A (100)-cut slab of Pd-In compound Pd2In3 (film thickness ~11 Å) was studied in DFT-PBEsol (remark: doubtful), where its electronic DOS in a window of about ±0.2 eV centered on the Fermi energy equals 0.436 states/eV per atom.

Within DFT-HSE06, a neutral V vacancy (site 1 of 2) in V5RhSi2 (space group P-4m2) (32-atom cell, from the pure elements) (remark: doubtful: it includes the strain energy of another functional's geometry) is found to have a ΔE_f of 2.74 eV.

Within DFT-r2SCAN, the (101) facet of Ga2Te5 (gallium telluride) (space group I4/m, #87) (5.1 Å thick) is found to have a surface formation energy of 0.14 J/m2.

Within DFT-PBEsol, the (0001) surface of MnPt3 (space group P63/mmc) (11.2 Å film) is found to have a magnetic moment of 1.07 Bohr magnetons per atom.

Within DFT-r2SCAN, RaCoO6At (space group P312, #149) is found to have a directionally averaged hole effective mass (harmonic mean) of 3.965 mₑ.

Within DFT-PBEsol, a neutral copper vacancy (6-fold site) in Y-Cu-Ga compound YCu4Ga (space group Cmmm, #65) (36-site supercell) is found to have an electronic DOS in a window of about ±0.4 eV centered on the Fermi energy of 0.507 states/eV per atom.

The (001) facet of Ni8Ga2Sb (nickel gallium antimonide) (space group C2/m, #12) (10.9 Å thick) was studied in HSEsol, where its electronic DOS in a window of about ±0.2 eV centered on the Fermi energy equals 0.465 states/eV per atom.

InAl5Sb2As4 (space group Pm) was studied in DFT-PBEsol, where its cell volume per atom equals 25.8 A^3/atom.

the Sc-Ru-Ni compound Sc2Ru3Ni (space group R-3m, #166) was studied in DFT-r2SCAN, where its lattice parameter along the a axis equals 5.093 Å, its c lattice constant equals 12.44 Å, its mass per unit volume equals 8.053 g/cm3, its mean nearest-neighbour distance equals 2.686 Å and its average distance between Sc and its 16 nearest neighbours equals 3.017 Å.

the Ca-Cu compound Ca4Cu (space group P-1, #2) was studied in DFT-r2SCAN, where its lattice parameter along the a axis equals 6.335 Å, its lattice parameter b equals 7.511 Å and its c lattice constant equals 8.528 Å.

The (10-10) surface of CaMg3 (space group P63/mmc) (11.7 Å film) was studied in optB88-vdW (remark: doubtful), where its electronic DOS in a window of about ±0.2 eV centered on the Fermi energy equals 0.565 states/eV per atom.

Within optB88-vdW, the (110) facet of Ru-Sn compound RuSn (space group Pm-3m, #221) (9.0 Å thick) is found to have a workfunction of 4.86 eV.

Within HISS, the (010) facet of Mg-Rh-Bi compound Mg5Rh6Bi (space group Cmmm, #65) (19.8 Å thick) (remark: doubtful: it includes the strain energy of another functional's geometry) is found to have a surface formation energy of 1.81 J/m2.

SrGe2Br6 (space group C2/m, #12) was studied in r2SCAN+rVV10, where its lattice parameter along the a axis equals 17.20 Å, its lattice parameter b equals 4.177 Å, its c lattice constant equals 8.035 Å, its mass per unit volume equals 4.139 g/cm3, its mean nearest-neighbour distance equals 2.825 Å and its conventional-cell β equals 98.20 °.

Within TM, a neutral Hf vacancy in Y2HfZrN4 (space group P2/m) (64-atom cell) (remark: doubtful) is found to have an electronic DOS in a window of about ±0.4 eV centered on the Fermi energy of 0.165 states/eV per atom.

Within DFT-PBEsol, the La-Rh-In-Sn compound La3RhIn3Sn2 (space group P-62m, #189) is found to have a C33 of 121.4 GPa, a C44 of 58.60 GPa, a ν (Hill average) of 0.242, a polycrystalline longitudinal sound velocity of 4.023 km/s, a polycrystalline transverse sound velocity of 2.348 km/s and a θ_D from the mean sound velocity of 262.4 K.

A neutral nickel vacancy (next to 12 Ni) in Fe-Ni compound FeNi7 (space group I4/mmm, #139) (32-site supercell, μ_Ni at the Ni-rich limit) was studied in PET-OMat-S (machine-learned potential), where its ΔE_f equals 1.56 eV.

Substitutional sulfur on the arsenic site (site 1 of 2) in Ga3NPAs (space group Cm, #8) (1 in every 6 substituted) was studied in DFT-HSE06, where its electronic DOS in a window of about ±0.4 eV centered on the Fermi energy equals 0.080 states/eV per atom.

Within DFT-HSE06, substitutional indium on the thallium site in Y-Tl compound Y3Tl (space group R-3m, #166) (+0.75% biaxial strain in the (111) plane, 1/9 doping) is found to have an electronic DOS in a window of about ±0.4 eV centered on the Fermi energy of 1.149 states/eV per atom.

Within DFT-r2SCAN, the Ti-Zn compound TiZn (space group P4/mmm, #123) is found to have a lattice parameter along the a axis of 2.857 Å, a c lattice constant of 3.724 Å, a mass per unit volume of 6.185 g/cm3, a mean nearest-neighbour distance of 2.748 Å and a minimum atomic pair distance r_min of 2.748 Å.

Neutral interstitial palladium in hexagonal PdTe (32-site supercell) was studied in SCAN, where its electronic DOS in a window of about ±0.4 eV centered on the Fermi energy equals 0.506 states/eV per atom.

Within BEEF-vdW, Si substituting for Ga in HfGaAl (space group P4/nmm) (1 in 8) is found to have an electronic DOS in a window of about ±0.4 eV centered on the Fermi energy of 0.414 states/eV per atom.

Within DFT (LDA), a nanosheet of ordered W0.2Mo0.8Se2 (space group Cm, #8) (1-layer-thick film) (remark: doubtful: it includes the strain energy of another functional's geometry) is found to have an E_f of -0.59 eV/atom.

Within DFT-r2SCAN, ordered PdGeSe0.5S0.5 (space group P21, #4) is found to have a mass per unit volume of 7.206 g/cm3, a mean nearest-neighbour distance of 2.407 Å, a lattice parameter along the a axis of 5.987 Å, a lattice parameter b of 5.956 Å, a c lattice constant of 6.064 Å and a conventional-cell β of 90.71 °.

Within DFT-r2SCAN, a neutral germanium-on-gallium antisite in Rh5Ga2Ge (rhodium gallium germanide) (space group Pbam, #55) (32-atom cell, chemical potentials of the pure elements) is found to have a ΔE_f of 0.30 eV.

CrPO5 (space group P4/n) was studied in DFT-HSE06, where its maximum atom-resolved spin moment equals 1.183 Bohr magnetons.

The (010) surface of Rb2ZrCl4Br2 (space group C2/m) (3.6 Å film) was studied in optPBE-vdW, where its E_vac − E_VBM equals 6.90 eV.

Within r2SCAN+rVV10, substitutional silver on the copper site in CuInCrS4 (copper indium chromium sulfide) (space group Imma, #74) (1 in every 4 substituted) is found to have an electronic DOS in a window of about ±0.4 eV centered on the Fermi energy of 0.503 states/eV per atom, a DOS spin polarization near E_F of 46.50 %, a net μ_spin per cell of 8.344 Bohr magnetons and a maximum atom-resolved spin moment of 2.796 Bohr magnetons.

Within DFT-r2SCAN, substitutional cadmium on the palladium site in Y-Pd-Ag compound Y4Pd2Ag (space group R-3m, #166) (1 in every 8 substituted) is found to have an electronic DOS in a window of about ±0.4 eV centered on the Fermi energy of 0.751 states/eV per atom.

A neutral aluminum vacancy (site 1 of 3) in GaAl5Sb6 (gallium aluminum antimonide) (space group R3, #146) (48-atom cell, chemical potentials of the pure elements) was studied in PET-OMAD-S (machine-learned potential), where its ΔE_f equals 2.32 eV.

Within DFT-PBEsol, a neutral P-on-Cu antisite in La3Cu4P4O2 (space group I4/mmm) (26-atom cell) is found to have an electronic DOS in a window of about ±0.4 eV centered on the Fermi energy of 0.246 states/eV per atom.

Substitutional iridium on the magnesium site in wurtzite MgTe (Ir doping level: 4.17%) was studied in DFT-PBEsol, where its net μ_spin per cell equals 3 Bohr magnetons and its maximum atom-resolved spin moment equals 1.357 Bohr magnetons.